First-principles data

- Si0.5Ge0.5(100)-(2×1), with one H on each dimer atom, etch step Cl2(g) → Cl (on a further Ge) + Cl (on a further Si), with the surface's Si-Ge parted (the first reaction of Cl2 near the Ge-Si back bond of (*Ge)(*Si)(*SiH)GeH), at a site with one Ge that starts bonded to H at 1.54, Si at 2.40, Si at 2.46 and Ge at 2.44 Å, 1.22 nm² cell: transition-state theory on rev-vdW-DF2//r²SCAN+rVV10 (remark: r2SCAN+rVV10 missed its lab check on barriers; another bond may react more easily; one random arrangement of the alloy) log10 of the rate of passage through the TS in s⁻¹ per free site from the gas-phase reactant at 1 Torr and 25 °C 3.0, log10 of the rate of passage through the TS in s⁻¹ per free site from the gas-phase reactant at 1 Torr and 250 °C 2.7, log10 of the rate of passage through the TS in s⁻¹ per free site from the gas-phase reactant at 1 Torr and 600 °C 2.7, common logarithm of the rate coefficient in s⁻¹ for crossing the barrier from the adsorbed state at 25 °C 7.4, common logarithm of the rate coefficient in s⁻¹ for crossing the barrier from the adsorbed state at 250 °C 9.4, common logarithm of the rate coefficient in s⁻¹ for crossing the barrier from the adsorbed state at 600 °C 10.4
- bare rutile TiO2(110), ordered monolayer of the thiol C11H24S (R-SH → RS* + H*, R = undecyl, H* on a surface anion), 3.49 molecules per nm², 2 per cell: r²SCAN+rVV10 on rev-vdW-DF2 geometries (remark: not checked against measurements; sensitive to the slab's thickness; protons moved, so the layer isn't quite the equation's product) average reaction energy per adsorbate (uncoated surface and gas as reference, negative = favourable) -1.80 eV